{"formula": "half-Heusler MgPtSb (1 0 0)", "xc": "DFT (r2SCAN)", "surface energy per unit area [J/m2]": 1.13}
{"formula": "WMo (1 1 1)", "sg": "Cmmm", "xc": "DFT (PBEsol)", "work function [eV]": 4.76}
{"formula": "Ni4Ir", "sg": "I4/m", "xc": "DFT (r2SCAN)", "mean formation energy of a set of vacancies [eV]": 1.61}
{"formula": "LuScIr2", "sg": "P4/mmm", "xc": "r2SCAN, from the Fermi surface", "average unscreened plasma frequency [eV]": 4.39}
{"formula": "CuGeAsSe", "sg": "Pmn21", "case": "(011) surface", "xc": "DFT (r2SCAN)", "surface energy per unit area [J/m2]": 0.52}
{"formula": "Sc5HfN5", "sg": "C2/m", "xc": "r2SCAN+rVV10", "formation energy per atom [eV per atom]": -2.04}
{"formula": "Sr5Bi2O2", "sg": "Ima2", "xc": "hybrid DFT (HSE06)", "formation energy per atom [eV per atom]": -1.81}
{"formula": "Mn3Pt7", "sg": "C2/m", "case": "neutral Mn-site vacancy (V_Mn), at the Mn-rich extreme", "xc": "DFT (r2SCAN)", "defect formation energy [eV]": 2.55}
{"formula": "AgMnF4", "sg": "P21/c", "xc": "hybrid DFT (HSE06)", "formation energy per atom [eV per atom]": -2.23}
{"formula": "LaY5Ag4", "sg": "P4/mmm", "case": "neutral Y vacancy", "xc": "DFT (r2SCAN)", "vacancy-induced change in total magnetic moment [μ_B]": 0.71}
{"formula": "ZnGaAsS", "sg": "R3m", "case": "(11-20) surface, against: water", "xc": "band alignment in G0W0 (on r2SCAN's bands)", "G₀W₀ ionisation potential (IP) [eV]": 5.84, "electron affinity from one-shot GW [eV]": 4.13, "G0W0 driving force for photocatalytic hydrogen evolution at pH 7 [eV]": -0.10, "OER overpotential χ(O₂) supplied by the G₀W₀ valence band edge at pH 7 [eV]": 0.59, "min(HER margin, OER margin) at pH = 7 (G0W0, lowest-energy facet) [eV]": -0.10}
{"formula": "BaAu5", "sg": "P6/mmm", "case": "(10-10) surface", "xc": "DFT (r2SCAN)", "surface energy per unit area [J/m2]": 0.76}
{"formula": "Gd3GaO6", "sg": "Cmc21", "xc": "DFT (r2SCAN)", "remark": "the magnetic order is undecided", "maximum magnetic moment on an individual atom [μ_B]": 6.86, "magnetic polarization J [T]": 0.00, "energy by which FM order is favored over the best competing order [meV per magnetic atom]": -3}
{"formula": "BaYCuS3", "sg": "Cmcm", "xc": "r2SCAN+rVV10", "modulus of rigidity [GPa]": 34, "modulus of elasticity [GPa]": 87}
{"formula": "Ba2PdZn (0001)", "sg": "R3m", "xc": "RPA, on RPBE's structures", "H adsorption energy (RPA) [eV]": -0.50}
{"formula": "chalcopyrite MgSnAs2", "xc": "r2SCAN+rVV10", "mean atomic volume [Å3/atom]": 27.4}
{"formula": "Cs3MnCl5 (1 0 0)", "sg": "I4/mcm", "case": "slab: large", "xc": "the study of adsorption in HSE06 (starting from r2SCAN's structures)", "adsorption energy E_ads of N2 calculated with the HSE06 hybrid functional [eV]": -0.05}
{"formula": "Ba16FeGe15Si16", "sg": "R3", "xc": "DFT (r2SCAN)", "mean atomic volume [Å3/atom]": 26.6}
{"formula": "CeSiO (1 3 0)", "sg": "Cmcm", "xc": "DFT (r2SCAN)", "remark": "on (130), N next to Ce, H to Ce and Si", "E_a(NH3(g) dissociative adsorption, r2SCAN) [eV]": 0.01, "dissociation barrier of adsorbed NH3 (r2SCAN) [eV]": 0.87, "TS energy for NH3 bond scission calculated with the r2SCAN meta-GGA [eV]": 0.01, "r2SCAN energy of NH3 fragments coadsorbed on neighboring sites [eV]": -0.85}
{"formula": "Lu2Co3Al", "sg": "R-3m", "xc": "DFT (r2SCAN)", "remark": "the magnetic order is undecided", "net spin moment [Bohr magnetons per atom]": 0.64}
{"formula": "Ca2LaAg3", "sg": "Cmmm", "xc": "DFT (r2SCAN)", "formation energy per atom [eV per atom]": -0.28}
{"formula": "Sb2Te2S", "sg": "R-3m", "xc": "hybrid DFT (HSE06)", "theoretical band gap [eV]": 0.50}
{"formula": "NbNi", "sg": "R-3m", "xc": "r2SCAN+rVV10", "mass per unit volume [g/cm3]": 9.06, "E_compound − E_competing phases [meV per atom]": 11, "energy of cohesion [eV per atom]": 6.05, "total DOS at the Fermi energy [per eV per atom]": 0.87}
{"formula": "MnCo3B4", "sg": "Pm", "case": "double counting: fixed, kelvin: 600", "xc": "r2SCAN+DMFT at 600 K with a fixed double counting", "relative DMFT spectral weight of the magnetic ions at the poorer gap edge (taken as 0 for no gap or a gap set by a wide band) [%]": 0.00}